Simulation summary

Compound, Symmetry, measured, Theory, Remark, Calculated Eg [eV]
Gd6CmO12, R-3, -, r²SCAN, -, 0.71
SnSi9, C2/m, -, HSE06, -, 0.69
Na2LaAcO2N2H2, C2/m, -, PBE0, -, 4.07
ZnInGa2AsS4, P1, -, HSE06, -, 2.72
PbSbF7, P-1, -, HSE06, -, 5.64
Mg4Se3S, Cmmm, -, HSE06, -, 2.73
CaIrSn2, Cmcm, -, rev-vdW-DF2, -, 0.00
MnGa3O6, P-1, -, HSE06, -, 3.09
BiSn13PTe13, R3, -, HSEsol, without spin-orbit coupling, 0.30
fluorite-type MgF2, Fm-3m, MgF2 (P42/mnm): band gap 12.2 eV, HSE06, -, 8.85
Ga4Rh2O9, P-3c1, -, HSE06, -, 3.45
Ag2HgGeSe2S2, C2, -, HSE06, -, 1.08